DFT results

r²SCAN on HSE06 geometries gives Si on As's site next to a vacancy of Ga in zinc-blende GaAs in F-43m (charge -1, spin 1/2, about Cs symmetry, nucleus: As with 3 Ga at 2.46 Å, with the most spin) (remark: this charge is never the stable one) an eQV_zz/h at the ⁷⁵As nucleus of 110 MHz and a net spin within the atom's Voronoi cell of 0.548 electrons.